Cs2MnF2Cl4 (I4/mmm), (100) surface, 3.4 Å film by r2SCAN+rVV10 -> total magnetic moment per atom 0.33 μB/atom
NiCu (001) surface (I41/amd), 15.7-Å-thick slab by AM05 -> total magnetic moment per atom 0.12 μB/atom